DFT (PBEsol) gives CaSn2Se3 in P-3m1, no. 164 a bulk modulus of 54 GPa.